Calculated properties

Calculations on the reaction of the HF<sub>2</sub>⁻ anion with SiH<sub>2</sub>(GeH<sub>3</sub>)–GeH<sub>3</sub> (model compound for SiGe) that cleaves the Si–Ge linkage in water (4 additional explicit water molecules, 1 M etchant, associative mechanism) with PBE0-D3(BJ)/SMD//B3LYP-D4 (remark: this method missed its lab check) yield a relative Gibbs energy of the post-reaction complex (25 °C, separated reactants as zero) of -26.2 kJ/mol.

With r2SCAN on HSE06 geometries, we obtain for the (Al<sub>Hf</sub> + Ta<sub>Hf</sub>) complex in monoclinic HfO<sub>2</sub> (charge -1, spin 1/2, about C1 symmetry, nucleus: Hf with 7 O at 2.05 to 2.29 Å, 3.24 Å from the atom with the most spin) a spin density integrated over the atom's Voronoi cell of 0.046 electrons.

Calculations on the reaction Si-C + H2S → Si-SH + H-C of one molecule with one Si-C bond in amorphous SiOCN with 11% H (modelled as Si40O40N18C10H14) (at one 1.88 Å bond picked as typical, with the attacked Si bonded to 2 O, 1 N and 1 C, and the leaving C to 4 Si at angles of 105°, 111° and 122° to the bond) with transition-state theory on r2SCAN+rVV10 (remark: not checked against measurements; the glass is a bond-switching model; may be several orders of magnitude too high; no tunnelling or back reaction) yield a base-10 logarithm of the unimolecular rate constant in s⁻¹ for reaction of the pre-reactive complex at 25 °C of -34.9 and a decadic logarithm of the rate in s⁻¹, normalised per bond, with the dissolved molecules in equilibrium with 1 bar of gas at 25 °C of -36.4.

With r2SCAN+rVV10, we obtain for the reaction Sn* + 4 F* + 4 Ga(NMe2)3(g) → Sn vacancy + Sn(NMe2)4(g) + 4 GaF(NMe2)2(g) at a top Sn atom (originally bonded to 6 F) on SnF4(001) (1.65 nm² cell) (remark: this method missed its lab check on which materials etch) an overall energy of reaction per atom etched of 4.00 eV.

With r2SCAN on r2SCAN+rVV10 geometries, we obtain for a C atom (in C8H21HfN2S; bonded to 2 H, N and C; one of 4 alike) of the adsorbed product of the step O-Hf(NEt2)3* + H2S → O-Hf(NEt2)2(SH)* + HNEt2 (earlier: Hf(NEt2)4 binds at O-H and loses NEt2 as HNEt2) on SiO<sub>2</sub>(101) (α-cristobalite, single SiOH: 4.9 nm⁻²) (at a coverage of 0.61/nm²) (remark: the product may have lower forms) an initial-state Bader charge of C (no core hole) of 0.44 e, a q<sub>Bader</sub>(C) with the core hole (hole charge included) of -0.73 e, a Bader electron gain ΔN of the adsorbate in response to core ionization (overestimates the transferred charge) of 0.07 and an initial-state ΔBE(C 1s) range across like atoms (max − min) of 0.32 eV.

Calculations on the etch step (*Ge)2GeCl2 + HF(g) → (*Ge)GeCl2F + *GeH (HF breaking the Ge-Ge back bond; once the site has reacted with 1 Cl2) on Cl-terminated Ge(100)-(2×1) (one Cl per dimer atom) (in-plane cell area of 1.28 nm²) with rev-vdW-DF2//r2SCAN+rVV10 (remark: r2SCAN+rVV10 missed its lab check on barriers; includes the strain of a crowded layer) yield an E(TS) − E(adsorbed reactants) of 0.71 eV, a saddle-point energy relative to the separated-reactant asymptote of 0.41 eV, a reverse activation energy of 0.93 eV and an overall energy barrier (largest rise from any state to a later one) of 0.71 eV.

With HSE06, we obtain for the (Al<sub>Si</sub> + V<sub>Si</sub>) complex in Si-I (lowest-energy configuration for each charge state) a formation energy relative to the unstrained crystal at -2% biaxial strain in the (001) plane, most stable orientation, defect charge 0 of -465 meV and a strain-induced shift in formation energy for the lowest-energy defect orientation, uniaxial stress along [110], +1% strain, q = 0 of -27 meV.

Calculations on Ge–Si bond cleavage in Ge(SiH<sub>3</sub>)<sub>2</sub>(OH)-SiH<sub>3</sub> (a cluster model of SiGe) by aqueous F⁻ in the presence of NH<sub>4</sub>⁺ (3 additional explicit water molecules, 1 M preassociated etchant, direct pathway without adduct formation) with B3LYP-D4/C-PCM (remark: this method missed its lab check; rough, as its top isn't a saddle; ωB97M-V's barriers for Ge and SiGe are far above those from measured etch rates) yield a rise in G at 25 °C evaluated between the same two points as the ωB97M-V barrier of 159.0 kJ/mol.

With r²SCAN, we obtain for NiAl (Pm-3m) (in tension along [210], other stresses relaxed) an E<sub>strain</sub> at tensile strain ε = 15% of 80.5 meV per atom, an E<sub>strain</sub> at tensile strain ε = 17.5% of 102.8 meV per atom, an E<sub>strain</sub> at tensile strain ε = 20% of 127.0 meV per atom, an E<sub>strain</sub> at tensile strain ε = 22.5% of 153.3 meV per atom, an E<sub>strain</sub> at tensile strain ε = 25% of 182.4 meV per atom and an E<sub>strain</sub> at tensile strain ε = 27.5% of 214.4 meV per atom.

Calculations on an In atom (bonded to 5 O; to 6 O without the defect; 3.85 Å from the defect) at an O vacancy (charge +2; the missing O was bonded to 3 In; nearest metals In at 2.2 Å, In at 2.3 Å, In at 2.4 Å, Ga at 3.6 Å and Ga at 3.8 Å) in amorphous In-Ga-O with In:Ga = 3:1 with LAK on r2SCAN geometries (remark: such values missed their lab check, which had only other elements; a learned potential made the glass; includes a lasting rearrangement of the glass) yield an indium-115 quadrupolar coupling C_Q of -369 MHz.

Calculations on Re<sub>Al</sub> in Al<sub>2</sub>SbAs (P-4m2) (alloy with ordered site occupancies, growth conditions best suited to forming the defect, μ_Re − μ_Re(elemental) = -0.21 eV, μ_Al − μ_Al(elemental) = -0.48 eV) with r2SCAN+rVV10 with HSE06 band edges (remark: not checked against measurements) yield a formation energy at the VBM for charge state +2 of 2.96 eV, a formation energy at the VBM for charge state +1 of 3.10 eV, a formation energy at the VBM for charge state 0 of 3.65 eV, a formation energy at the VBM for charge state -1 of 5.06 eV, a formation energy at the VBM for charge state -2 of 7.03 eV and a formation energy (E<sub>F</sub> = E<sub>g</sub>/2) of 3.65 eV.

Calculations on CaNiIn<sub>4</sub> (Cmcm) (single-crystalline, (101) top surface, I ∥ [10-1], specularity parameter p = 0 at all surfaces) with r2SCAN + a Boltzmann size-effect model (remark: not checked against measurements; its bulk resistivity comes from a calculation that missed its lab check) yield a 295 K resistivity of a square nanowire, 5 nm × 5 nm cross-section of 44.0 μΩ·cm, a 295 K resistivity of a square nanowire, 10 nm × 10 nm cross-section of 28.5 μΩ·cm and a 295 K resistivity of a square nanowire, 20 nm × 20 nm cross-section of 20.7 μΩ·cm.

Calculations on the gas-phase abstraction Cu(P(CH3)3)Cp + NH2 → Cu(P(CH2)(CH3)2)Cp + NH3 with transition-state theory with Eckart tunneling on ωB97M-V//ωB97X-D3(BJ) (remark: not checked against measurements; overstated, as the saddle lies below the reactants) yield a log10 of the high-pressure-limit rate constant (cm³ molecule⁻¹ s⁻¹) at 100 °C of -13.6, a log10 of the high-pressure-limit rate constant (cm³ molecule⁻¹ s⁻¹) at 200 °C of -13.6, a log10 of the high-pressure-limit rate constant (cm³ molecule⁻¹ s⁻¹) at 300 °C of -13.6 and a log10 of the high-pressure-limit rate constant (cm³ molecule⁻¹ s⁻¹) at 400 °C of -13.6.

With r2SCAN+rVV10 on r2SCAN geometries, we obtain for an extra Co atom in amorphous MgAl2O4 (charge +2, Fermi level at mid-gap, mean over cells' lowest sites) (remark: not checked against measurements; a learned potential made the glass) a formation energy in the Co-rich limit (bulk Co reference) of 1.73 eV and a dissolution energy with respect to a free Co atom of -3.17 eV.

With r2SCAN+rVV10, we obtain for the band of the antisymmetric C-H stretch of CH3 bonded to three Mo (one mode per cell) at the reacting site before the step Me* → CH2* + H* (earlier: Me is adsorbed alone) on bare Mo(110) surface (simulation cell of 1.1 nm²) (remark: such values missed their lab check in r2SCAN+rVV10) a harm. freq. of 2767 cm^-1, a Morse-corrected vibrational frequency of 2614 cm^-1 and a harmonic band position after H → D exchange of 2040 cm^-1.

Calculations on Y<sub>Ge</sub> in rutile GeO<sub>2</sub> (P4<sub>2</sub>/mnm) (total magnetization (μB): 2 for q = +1, 1 for q = 0) with DD-r2SCAN yield a mass-weighted lattice relaxation ΔQ between the +1 and 0 charge states of 2.65 amu^½ Å and a maximum ionic displacement between the +1 and 0 charge states of 0.17 Å.